First-principles data

HgGaSbTe (#160), plane: (0 0 1), along: 1 0 0
functional: r2SCAN+rVV10
ideal shear strength: 2.0 GPa
shear strain at the peak stress: 18 %